Computed values

B3 aluminum antimonide / GGA-PBE / reciprocal of the direction-averaged inverse hole effective mass: 0.165 m₀ [expt.: hole mass = 0.4 m_e (mean value)]
cubic AuZn (space group Pm$\bar{3}$m), in the unit cell of CuZn / vdW-DF / mean density of states in a window of roughly ±0.2 eV centred on E$_{F}$: 0.212 states/eV per atom / avg. Fermi velocity v$_{F}$: 15.39 10⁵ m/s
zinc blende indium(III) phosphide (space group F$\bar{4}$3m) / PET-MAD-S 1.6 (machine-learned potential) / orientation-averaged phonon thermal conductivity at 300 K: 73.96 W/(m K) / mean κ$_{lat}$ of the monoisotopic crystal at T = 300 K: 74.69 W/(m K) [expt.: thermal conductivity = 70 W/(m K) (cubic)]
hexagonal sodium antimonide, under biaxial strain of +2% in the (0001) plane, other dimensions fixed / rSCAN / reciprocal of the direction-averaged inverse hole effective mass: 0.291 m₀ / strain energy E$_{s}$: 4.015 meV atom⁻¹ / average in-plane stress (tensile positive): 1.048 GPa